Computed values

## Si•(O₂Si) dangling bond near the Si(111)/SiO$_{2}$ boundary, 1.4 Å into the amorphous SiO2 from interface 1, total charge 0, reaction: Si-H + H′2 → Si-H′ + HH′
r2SCAN + transition-state theory with a kT/h prefactor results
remark: one path at one site in one model; the same calculation in HSE06 missed its lab check
common logarithm of the forward rate coefficient in s⁻¹, with zero-point correction, at 125 °C: -12.5
common logarithm of the forward rate coefficient in s⁻¹, with zero-point correction, at 400 °C: -1.9
log10 of the ZPE-corrected reverse rate constant in s⁻¹ at 125 °C: -12.4
log10 of the ZPE-corrected reverse rate constant in s⁻¹ at 400 °C: -1.8

## C dangling bond back-bonded to three Si atoms near the interface of SiO$_{2}$ on the polar faces of 4H-SiC (model 4), 0.7 Å into the 4H-SiC from interface 2, the C face, (000-1), of 4H-SiC against SiO2, total charge 0, reaction: C• + H2 → C-H + H
RPBE + transition-state theory with a kT/h prefactor results
remark: one path at one site in one model; the same calculation in HSE06 missed its lab check
common logarithm of the forward rate coefficient in s⁻¹, with zero-point correction, at 125 °C: 8.4
common logarithm of the forward rate coefficient in s⁻¹, with zero-point correction, at 400 °C: 10.5